DFT results

Within PBEsol+DMFT, L12 TiCo3 (Pm-3m) is found to have a largest lasting moment of a d shell in the paramagnet of 0.378 μB, a largest instantaneous moment of a d shell of 1.616 μB and a mass enhancement of the quasiparticles of 1.678.

Within PBEsol+DMFT, B2 VRu is found to have a largest lasting moment of a d shell in the paramagnet of 0.444 μB and a largest instantaneous moment of a d shell of 1.888 μB.

A neutral Hf vacancy (4-fold site) in Hf3ZrMn2 (P4/mmm) (24-atom cell) was studied in PBEsol+DMFT, where its largest lasting moment of a d shell in the paramagnet equals 1.056 μB and its largest instantaneous moment of a d shell equals 2.167 μB.

the (101) Mg3Rh2Cu surface (P4/mmm) (11.9 Å thick layer) was studied in PBEsol+DMFT, where its largest lasting moment of a d shell in the paramagnet equals 0.129 μB, its largest instantaneous moment of a d shell equals 1.042 μB and its mass enhancement of the quasiparticles equals 1.142.

A neutral V_O center (6-fold site) in MgCuO2 (Cmme) (supercell size: 32 atoms) was studied in PBEsol+DMFT, where its largest lasting moment of a d shell in the paramagnet equals 0.876 μB and its largest instantaneous moment of a d shell equals 0.946 μB.

PdPt2NiGe2 (P3m1) was studied in PBEsol+DMFT, where its largest lasting moment of a d shell in the paramagnet equals 0.050 μB, its largest instantaneous moment of a d shell equals 0.964 μB and its mass enhancement of the quasiparticles equals 1.113.

The (100) surface of SrFeRhAs2 (I-4m2) (4.0 Å film) was studied in PBEsol+DMFT, where its largest lasting moment of a d shell in the paramagnet equals 2.227 μB and its largest instantaneous moment of a d shell equals 2.517 μB.

Within PBEsol+DMFT, a neutral B vacancy in Mn2FeB2 (P4/mbm) (40-atom cell) is found to have a largest lasting moment of a d shell in the paramagnet of 1.516 μB and a largest instantaneous moment of a d shell of 2.332 μB.

Within PBEsol+DMFT, Pd3Cu3Sn2 (Pmmm) is found to have a largest lasting moment of a d shell in the paramagnet of 0.014 μB, a largest instantaneous moment of a d shell of 0.641 μB and a mass enhancement of the quasiparticles of 1.006.

Nb3V4Sn2 (P-3m1) was studied in PBEsol+DMFT, where its largest lasting moment of a d shell in the paramagnet equals 0.545 μB and its largest instantaneous moment of a d shell equals 2.028 μB.

Within PBEsol+DMFT, a neutral H_i center in Ni6InSb (P-6m2) (supercell size: 24 atoms) is found to have a largest lasting moment of a d shell in the paramagnet of 0.102 μB and a largest instantaneous moment of a d shell of 0.985 μB.

Within PBEsol+DMFT, an Al_Fe center in MnFeGe (Pmmn) (1 of 8 replaced) is found to have a largest lasting moment of a d shell in the paramagnet of 3.088 μB and a largest instantaneous moment of a d shell of 3.340 μB.

VCo3 (R-3m) was studied in PBEsol+DMFT, where its largest lasting moment of a d shell in the paramagnet equals 0.247 μB, its largest instantaneous moment of a d shell equals 1.860 μB and its mass enhancement of the quasiparticles equals 1.501.

In substituting for V in MoVSe4 (P-3m1) (1 in 6) was studied in PBEsol+DMFT, where its largest lasting moment of a d shell in the paramagnet equals 0.691 μB and its largest instantaneous moment of a d shell equals 1.915 μB.

the (010) Ca2VO4 surface (Pbam) (9.2 Å thick layer) was studied in PBEsol+DMFT, where its largest lasting moment of a d shell in the paramagnet equals 1.021 μB and its largest instantaneous moment of a d shell equals 1.558 μB.

Within PBEsol+DMFT, the (110) VRuIrGa surface (F-43m) (8.5 Å thick layer) is found to have a largest lasting moment of a d shell in the paramagnet of 0.517 μB, a largest instantaneous moment of a d shell of 1.900 μB and a mass enhancement of the quasiparticles of 1.306.

ScMn3Rh3P4 (P-6m2) was studied in PBEsol+DMFT, where its largest lasting moment of a d shell in the paramagnet equals 0.810 μB, its largest instantaneous moment of a d shell equals 2.075 μB and its mass enhancement of the quasiparticles equals 1.956.

CoAgCu6 (P4/mmm) was studied in PBEsol+DMFT, where its largest lasting moment of a d shell in the paramagnet equals 1.282 μB and its largest instantaneous moment of a d shell equals 1.694 μB.

Within PBEsol+DMFT, the (100) surface of MnFeHfSi2 (I-4m2) (3.7 Å film) is found to have a largest lasting moment of a d shell in the paramagnet of 2.491 μB and a largest instantaneous moment of a d shell of 2.917 μB.

Within PBEsol+DMFT, BaPb3Ti2Nb2O12 (I4mm) is found to have a largest lasting moment of a d shell in the paramagnet of 0.155 μB, a largest instantaneous moment of a d shell of 1.449 μB and a mass enhancement of the quasiparticles of 1.236.

the (001) WCr2 surface (I4/mmm) (4.4 Å thick layer) was studied in PBEsol+DMFT, where its largest lasting moment of a d shell in the paramagnet equals 2.853 μB and its largest instantaneous moment of a d shell equals 3.325 μB.

A neutral Sc_Ni center in ScNiAlO4 (Imma) (supercell size: 28 atoms) was studied in PBEsol+DMFT (remark: not the ground state), where its largest lasting moment of a d shell in the paramagnet equals 1.900 μB and its largest instantaneous moment of a d shell equals 1.940 μB.

Within PBEsol+DMFT, TiNbMnRu (F-43m) is found to have a largest lasting moment of a d shell in the paramagnet of 0.077 μB, a largest instantaneous moment of a d shell of 1.880 μB and a mass enhancement of the quasiparticles of 1.202.

NbNi3Se4 (P-43m) was studied in PBEsol+DMFT, where its largest lasting moment of a d shell in the paramagnet equals 0.380 μB and its largest instantaneous moment of a d shell equals 1.662 μB.

A neutral v_Ge center in Sc2V2Ge2N (I4/mmm) (supercell size: 35 atoms) was studied in PBEsol+DMFT, where its largest lasting moment of a d shell in the paramagnet equals 0.256 μB and its largest instantaneous moment of a d shell equals 1.889 μB.

The (010) surface of Fe9Ge (C2/m) (4.0 Å film) was studied in PBEsol+DMFT, where its largest lasting moment of a d shell in the paramagnet equals 2.563 μB and its largest instantaneous moment of a d shell equals 2.777 μB.

A Pb_Mg center in antiperovskite MgCo3C (Pm-3m) (1 of 8 replaced) was studied in PBEsol+DMFT, where its largest lasting moment of a d shell in the paramagnet equals 0.377 μB and its largest instantaneous moment of a d shell equals 1.442 μB.

the (100) Ni5O8 surface (C2/m) (4.5 Å thick layer) was studied in PBEsol+DMFT (remark: not the ground state), where its largest lasting moment of a d shell in the paramagnet equals 1.827 μB and its largest instantaneous moment of a d shell equals 1.909 μB.

Within PBEsol+DMFT, a Zn_Cu center (site 2 of 2) in Cu4NiSi2S7 (P1) (1 of 8 replaced) is found to have a largest lasting moment of a d shell in the paramagnet of 0.797 μB and a largest instantaneous moment of a d shell of 1.050 μB.

Within PBEsol+DMFT, the (110) MnCoGa surface (I4mm) (4.2 Å thick layer) is found to have a largest lasting moment of a d shell in the paramagnet of 3.424 μB and a largest instantaneous moment of a d shell of 3.608 μB.

Within PBEsol+DMFT, NbCrP (P31m) is found to have a largest lasting moment of a d shell in the paramagnet of 0.506 μB and a largest instantaneous moment of a d shell of 2.011 μB.

A neutral V_Si center in Ni3ZnSi2 (P6/mmm) (supercell size: 36 atoms) was studied in PBEsol+DMFT, where its largest lasting moment of a d shell in the paramagnet equals 0.061 μB and its largest instantaneous moment of a d shell equals 0.964 μB.